DFT results

the Si (111)/C49-TiSi2 interface, with interfacial W was studied in r²SCAN, where its interfacial energy γ equals 1.18 J/m^2.

Within r²SCAN, LaCu2 on InGaAs2(001) is found to have an interfacial energy γ of -1.68 J/m^2.

ZrOs on AlP(001) was studied in r²SCAN with HSE06 band edges (remark: this method failed its lab check), where its barrier height Φ_Bn equals 0.50 eV and its barrier height Φ_Bp equals 1.76 eV.

Within r²SCAN, the ZnS (110)/Pt3In interface is found to have an interfacial energy γ of 1.02 J/m^2.